[GGA-PBE] MnNaP (P4/nmm, #129), (100) surface, 7.5-Å-thick slab: net magnetization = 0.70 Bohr magnetons per atom
[WC] CoRh (P6_3/mmc, #194), (10-10) surface, 9.1-Å-thick slab: net magnetization = 1.19 Bohr magnetons per atom
[GGA-PBEsol] D03 Fe3Si, (110) surface, 7.9-Å-thick slab: net magnetization = 1.48 Bohr magnetons per atom
[GGA-PBEsol] AgCo (P-6m2, #187), (11-20) surface, 9.3-Å-thick slab: net magnetization = 0.86 Bohr magnetons per atom
[PW91] VHfO4 (Pc, #7), (010) surface, 4.9-Å-thick slab: net magnetization = 0.17 Bohr magnetons per atom
[DFT-LDA] FeAl, (110) film, about 8 Å thick: net magnetization = 0.69 Bohr magnetons per atom
[GGA-PBEsol] orthorhombic Co2Si, (100) surface, 7.2-Å-thick slab: net magnetization = 0.47 Bohr magnetons per atom
[DFT-LDA] Pd, (001)-oriented film, ca. 10 Å thick, outermost palladium exchanged for cobalt: net magnetization = 0.98 Bohr magnetons per atom
[DFT-LDA] hcp Ni (P6_3/mmc, #194): net magnetization = 0.62 Bohr magnetons per atom; vs experiment: Ni (Fm-3m): saturation moment per atom 0.6 μB (bulk value)
[GGA-PBE] Sn2Mn3V3 (P-6m2, #187): net magnetization = 0.44 Bohr magnetons per atom
[DFT-LDA] CuCoFe2 (Pmmm, #47): net magnetization = 1.59 Bohr magnetons per atom
[GGA-PBE] MnNi2Si, (110) film, about 8 Å thick, with V for the outermost Mn: net magnetization = 0.70 Bohr magnetons per atom